Computed values

Compound; System; Method; Volume per cation site [Å3]
antipolar orthorhombic (Pbca) HfO2 with Si on 3.12% of the cation sites and uncompensated vacancies on 3.12% of the O sites; stress-free, one quasi-random Hf31SiO62 cell; r2SCAN+rVV10; 32.82